DFT results

isolated neutral H–I atom pair, putative electronic ground state by scalar-relativistic r2SCAN => ε_HOMO(R = 1.2 Å) -7.22 eV, ε_HOMO(R = 1.3 Å) -7.18 eV
AsGa, lithium in an interstitial position (Li_i), in the q = +1 charge state by r2SCAN meta-GGA (remark: such values missed their lab check, which had only other elements; one k-point can split like atoms by about 0.3 eV) => initial-state Ga 2p BE shift vs. the perfect crystal (avg. of 6 atoms, 2.9 Å from defect center) 0.35 eV
4H-CSi (P6_3mc), nitrogen in an interstitial position (N_i), total spin moment of 1 μB in the 0 charge state and 0 μB in the -1 charge state, with a metastable structure in the 0 charge state by HSE06 hybrid DFT (remark: such values missed their lab check) => 0 K emission peak width (FWHM) for capture of a VBM hole by the -1 charge state 0.35 eV
low-density non-crystalline InGaZnO4 (mass density 4.75 g/cm³), O atom (neighbours Ga at 1.86 Å (which has 4 O), Zn at 1.99 Å (4 O), In at 2.13 Å (5 O); 1.7 Å from the defect) at an O vacancy (charge +2; the missing O was bonded to 1 In, 1 Ga and 1 Zn; nearest metals Zn at 2.0 Å, In at 2.3 Å, Ga at 2.9 Å, Zn at 3.2 Å and Ga at 3.3 Å) by HSE06 on r2SCAN geometries (remark: such values missed their lab check; a learned potential made the glass) => C_Q (e²qQ/h) of ¹⁷O 5.85 MHz, EFG asymmetry parameter η 0.51